Relaxed structures from a DFT study of these cases:
- cleavage on the (100) plane of MoSi2 (I4/mmm); C11b structure
- the (100) surface of MoSi2 (I4/mmm); C11b structure

They can include metastable forms, forms that only their symmetry keeps from distorting, and reference structures, such as a clean host or a free molecule. Many lattices were held, and may come from another functional. Learned potentials proposed many of the starting structures, and made any amorphous part.

A slab (10 Mo and 20 Si atoms), relaxed in r2SCAN with the first 9 atoms held:
30
Lattice="3.202 0 0 0 7.8175 0 0 0 28.5" pbc="T T F"
Mo 0 0 12.654
Si 0 2.621 12.654
Si 0 5.196 12.654
Si 1.601 1.288 14.255
Mo 1.601 3.909 14.255
Si 1.601 6.53 14.255
Mo 0 0 15.856
Si 0 2.621 15.856
Si 0 5.196 15.856
Si 0 2.009 7.186
Si 0 5.882 7.249
Mo 1.601 0.043 7.333
Mo 1.601 3.916 7.896
Mo 0 -0.001 9.434
Si 0 2.622 9.529
Si 0 5.194 9.545
Si 1.601 1.281 11.029
Si 1.601 6.538 11.033
Mo 1.601 3.907 11.053
Si 1.601 1.295 17.442
Mo 1.601 3.908 17.437
Si 1.601 6.516 17.452
Mo 0 0.002 19.047
Si 0 2.62 19.04
Si 0 5.207 19.127
Si 1.601 1.343 20.507
Mo 1.601 3.886 20.58
Si 1.601 6.539 20.603
Si 0 3.945 22.505
Si 1.601 5.728 22.798
